Q: What does one-shot HSE06 on r2SCAN+rVV10 orbitals and geometries give for an unsupported 8-cation-layer (011) slab cleaved from ferroelectric o-Hf₀.₅Zr₀.₅O₂ (Pca21) (polar axis c, Hf and Zr in alternate planes, at +3% biaxial strain, with 1 × (OH⁻ added on the positive face and H⁺ added on the negative face) per 40 Å² cell) (remark: not checked against measurements; rough, as the bare film leaves this phase)?
A: The energy change from the bare film (per pair of charges put on the faces, taking up H2O, negative if favorable) is -0.697 eV.

Q: What does r2SCAN+rVV10 give for an unsupported 4-cation-layer (011) slab cleaved from ferroelectric o-ZrO₂ (Pca21) (polar axis [001], (1×2) surface cell of 76 Å², 1 O²⁻ per cell transferred from the P− to the P+ surface, signs refer to the as-cut polarization) (remark: not checked against measurements; the film left that phase as it relaxed, and what it became depends on the search; rough, as the bare film leaves this phase)?
A: The energy change from the bare film (per pair of charges put on the faces, negative if favorable) is 2.291 eV.

Q: What does PBEsol on r2SCAN+rVV10 geometries give for an unsupported 8-cation-layer (011) slab cleaved from ferroelectric o-HfO₂ (Pca21) (polar axis along c, under +3% biaxial strain, 1 OH⁻ adsorbed on the positive surface and 1 H⁺ on the negative surface per 39 Å² cell) (remark: not checked against measurements; rough, as the bare film leaves this phase)?
A: The energy change from the bare film (per pair of charges put on the faces, taking up H2O, negative if favorable) is -0.963 eV.